Calculated properties

Hg₃ZnSe₂Te₂ (space group Pm), V_Hg× (site 1 of 3), calculated in a cell of 32 atoms; DFT-r2SCAN; mean outward shift of the defect site's first shell of neighbours -0.303 Å; largest shift of a host atom 0.593 Å
FeCo₃Pt₄ (space group I4/mmm), Pt_Fe×, relative to the pure elements, supercell of 32 atoms; DFT-r2SCAN; formation energy 0.87 eV
BaBi2F12 (space group P-1); rVV10; theoretical widest gap near the Fermi level 5.242 eV; theoretical gap between filled and empty levels 2.301 eV
Ba₂Se₃ (110) (space group I4₁md), 8.6 Å thick; DFT-PBEsol; electron affinity 3.06 eV
Cs₃MoO₃F₃ (space group R3), S_O, site fraction 1/9; B3LYP; theoretical widest gap near the Fermi level 3.918 eV; theoretical gap between filled and empty levels 3.918 eV
ScNbP (010) (space group Pnma), 3.5 Å thick; DFT-PBEsol; density of states within about 0.2 eV of the Fermi level 0.977 states/eV per atom
Ca₂HfPt₇P₃ (space group F222), Co_Pt (site 2 of 4), site fraction 1/14; DFT-PBEsol; density of states within about 0.4 eV of the Fermi level 0.373 states/eV per atom
LaPtSn (space group P31m); DFT-r2SCAN; density of states within about 0.4 eV of the Fermi level 0.359 states/eV per atom
stannite Cu₂HgGeS₄, Cd_Cu, site fraction 1/8; DFT-HSE06; theoretical widest gap near the Fermi level 0.865 eV; theoretical gap between filled and empty levels 0.000 eV; vs observed: undoped Cu2HgGeS4 (high-temperature orthorhombic, Pmn21): band gap 1.6 eV
Pt₃Pd₁₃ (space group Amm2), Pt_Pd× (site 7 of 7), 32-atom host supercell, Pt-rich regime; DFT-r2SCAN; formation energy -0.07 eV
Sc₂InN (space group Cmcm); r²SCAN+D3(BJ)-ATM; formation energy -1.34 eV per atom
CdAl4P4Se (space group R3m), neutral Al vacancy (site 4 of 4), 40-atom cell, from the pure elements; DFT-r2SCAN; formation energy 5.34 eV
Ba₂Bi (space group I4/mmm), As_Bi, site fraction 1/10; DFT-HSE06; density of states within about 0.4 eV of the Fermi level 0.439 states/eV per atom
Ta₃V₂C₅, (100)-cut slab, approx. thickness: 9 Å, orientation: {211} (parent cubic basis), substitution: W for outermost Ta; DFT-r2SCAN; density of states within about 0.2 eV of the Fermi level 0.395 states/eV per atom
CoPd₃ (110) (space group P4/mmm), 7.6 Å thick; DFT (LDA); density of states within about 0.2 eV of the Fermi level 1.361 states/eV per atom; spin polarisation near the Fermi level -56.36 %; largest spin moment on one atom 2.073 μB
HfZrI₂Br₂Cl₂ (space group C2); rev-vdW-DF2; volume 31.8 Å³ per atom